crystal; symmetry; case; functional; ionization energy [eV]
Y2Te3; Fddd; (001) surface, 12.9 Å film; HSE06; 5.5